Hg3S2Te (space group No. 156)
functional: PBE
VRH shear modulus G: 13.24 GPa
modulus of elasticity (Hill average): 35.97 GPa
elastic stiffness constant C11: 63.82 GPa
elastic stiffness constant C12: 31.93 GPa
elastic stiffness constant C13: 29.11 GPa
elastic stiffness constant C33: 73.92 GPa

CdZnIn4O8 (space group No. 216)
functional: PBEsol
VRH shear modulus G: 50.52 GPa
modulus of elasticity (Hill average): 135.7 GPa
elastic stiffness constant C11: 193.8 GPa
elastic stiffness constant C12: 119.9 GPa
elastic stiffness constant C44: 62.29 GPa

KLaHf2O6 (space group No. 225)
functional: LDA+U
VRH shear modulus G: 104.0 GPa
modulus of elasticity (Hill average): 263.9 GPa
elastic stiffness constant C11: 404.2 GPa
elastic stiffness constant C12: 83.38 GPa
elastic stiffness constant C44: 77.23 GPa

Co (space group No. 225)
functional: PET-OMat-S (machine-learned potential)
VRH shear modulus G: 97.31 GPa
modulus of elasticity (Hill average): 244.9 GPa
energy with respect to the hexagonal close-packed structure: 17.66 meV atom⁻¹
expt.: Young's modulus 199.7 GPa (β (fcc), 298 K); Co (ε, hcp, P63/mmc): shear modulus 77.3 GPa

Zr5SiN8 (space group F-43m)
functional: PET-OMat-S (machine-learned potential)
VRH shear modulus G: 93.48 GPa
modulus of elasticity (Hill average): 243.7 GPa
elastic stiffness constant C11: 319.3 GPa
elastic stiffness constant C12: 149.9 GPa
elastic stiffness constant C44: 99.86 GPa
Poisson's ratio (Voigt–Reuss–Hill average): 0.303

AgPb (space group No. 221)
functional: MACE-MPA-0 (machine-learned potential)
VRH shear modulus G: 4.22 GPa
modulus of elasticity (Hill average): 12.26 GPa
elastic stiffness constant C11: 45.71 GPa
elastic stiffness constant C12: 43.97 GPa
elastic stiffness constant C44: 10.25 GPa
Poisson's ratio (Voigt–Reuss–Hill average): 0.454

Ge7Sn5 (space group No. 146)
functional: PET-OMat-S (machine-learned potential)
VRH shear modulus G: 29.98 GPa
modulus of elasticity (Hill average): 74.22 GPa
elastic stiffness constant C11: 90.93 GPa
elastic stiffness constant C12: 30.20 GPa
elastic stiffness constant C13: 19.40 GPa
elastic stiffness constant C33: 104.8 GPa

PbP (space group Fm-3m), at 4 GPa
functional: PET-OMat-S (machine-learned potential)
VRH shear modulus G: 28.78 GPa
modulus of elasticity (Hill average): 76.86 GPa
elastic stiffness constant C11: 141.2 GPa
elastic stiffness constant C12: 45.98 GPa
elastic stiffness constant C44: 20.30 GPa
Poisson's ratio (Voigt–Reuss–Hill average): 0.335

rutile-type ZrO2 (space group P42/mnm)
functional: rigid-ion Morse (force field)
VRH shear modulus G: 115.4 GPa
modulus of elasticity (Hill average): 302.2 GPa
elastic stiffness constant C11: 335.7 GPa
elastic stiffness constant C12: 248.2 GPa
elastic stiffness constant C13: 183.1 GPa
elastic stiffness constant C33: 484.5 GPa
expt.: ZrO2 (monoclinic, P21/c): shear modulus 97 GPa (polycrystal, extrapolated to zero porosity); ZrO2 (phase not stated): Young's modulus 200 GPa (structural ceramic)

IrCo3Si4 (space group No. 146)
functional: SevenNet-0 (machine-learned potential)
VRH shear modulus G: 70.26 GPa
modulus of elasticity (Hill average): 189.2 GPa
elastic stiffness constant C11: 284.7 GPa
elastic stiffness constant C12: 155.5 GPa
elastic stiffness constant C13: 161.1 GPa
elastic stiffness constant C33: 325.9 GPa

AlGaN2 (space group No. 166)
functional: PET-OMAD-S+D3(BJ) (machine-learned potential)
VRH shear modulus G: 169.9 GPa
modulus of elasticity (Hill average): 421.3 GPa
elastic stiffness constant C11: 555.8 GPa
elastic stiffness constant C12: 150.7 GPa
elastic stiffness constant C13: 107.9 GPa
elastic stiffness constant C33: 583.8 GPa

Pd2Co6GeSi7 (space group No. 6)
functional: PET-OMat-S (machine-learned potential)
VRH shear modulus G: 75.45 GPa
modulus of elasticity (Hill average): 197.4 GPa
Poisson's ratio (Voigt–Reuss–Hill average): 0.308
speed of sound (longitudinal, polycrystalline): 6.329 km/s
S-wave velocity of the polycrystalline material: 3.332 km/s
Debye temperature from elastic wave velocities: 474.7 K

ZnNiBi2 (space group P-3m1)
functional: MACE-MPA-0 (machine-learned potential)
VRH shear modulus G: 27.81 GPa
modulus of elasticity (Hill average): 72.59 GPa
elastic stiffness constant C11: 95.64 GPa
elastic stiffness constant C12: 43.78 GPa
elastic stiffness constant C13: 45.30 GPa
elastic stiffness constant C33: 99.46 GPa

WCoNiSi6 (space group No. 156)
functional: MACE-MPA-0 (machine-learned potential)
VRH shear modulus G: 41.59 GPa
modulus of elasticity (Hill average): 114.7 GPa
elastic stiffness constant C11: 188.0 GPa
elastic stiffness constant C12: 129.2 GPa
elastic stiffness constant C13: 140.7 GPa
elastic stiffness constant C33: 252.0 GPa

Fe4Co3Pt (space group No. 65)
functional: PET-OMat-S (machine-learned potential)
VRH shear modulus G: 55.98 GPa
modulus of elasticity (Hill average): 151.5 GPa
Poisson's ratio (Voigt–Reuss–Hill average): 0.353
speed of sound (longitudinal, polycrystalline): 4.922 km/s
S-wave velocity of the polycrystalline material: 2.347 km/s
Debye temperature from elastic wave velocities: 341.8 K

Ca4CSI2 (space group No. 12)
functional: MACE-MPA-0 (machine-learned potential)
VRH shear modulus G: 23.98 GPa
modulus of elasticity (Hill average): 59.38 GPa
Poisson's ratio (Voigt–Reuss–Hill average): 0.238
speed of sound (longitudinal, polycrystalline): 4.434 km/s
S-wave velocity of the polycrystalline material: 2.599 km/s
Debye temperature from elastic wave velocities: 286.7 K